Simulation summary

[PBEsol] Zr3GeO8 [Cmmm], neutral Zr vacancy (site 1 of 2), 24-atom cell: total spin magnetic moment of the cell = 4 μB, maximum spin magnetic moment on a single atom = 0.836 μB
[SCAN] ordered Ge₀.₂₅Si₀.₇₅ [P3m1], P(Si) (site 6 of 9), 2.78% P (remark: doubtful: the moment doesn't fit the electron count, so bands are partly filled on this k-mesh): total spin magnetic moment of the cell = 0.756 μB, maximum spin magnetic moment on a single atom = 0.036 μB
[PBE] Cd3SSeTe [P3m1], I substituting for S (site 1 of 2), 25% I (remark: doubtful): total spin magnetic moment of the cell = 0.200 μB, maximum spin magnetic moment on a single atom = 0.050 μB
[PBE] MgF2 [Imma], neutral F interstitial, 24-atom cell: total spin magnetic moment of the cell = 1 μB, maximum spin magnetic moment on a single atom = 0.449 μB
[PBE] Pb₂ZrTiO₆ [P4mm], In(Pb), 1 in 6: total spin magnetic moment of the cell = 1 μB, maximum spin magnetic moment on a single atom = 0.171 μB
[PBE] phenacite-type Ge₃N₄, C(N) (site 1 of 2), 1 in 16: total spin magnetic moment of the cell = 0.999 μB, maximum spin magnetic moment on a single atom = 0.385 μB
[r²SCAN] Cs₂SiF₆ [Fm-3m], neutral Cuᵢ, 36-atom cell: total spin magnetic moment of the cell = 1 μB, maximum spin magnetic moment on a single atom = 0.342 μB
[LDA] HfNCl [Pmmn], neutral Va(N), 24-atom cell (remark: doubtful): total spin magnetic moment of the cell = 0.043 μB, maximum spin magnetic moment on a single atom = 0.008 μB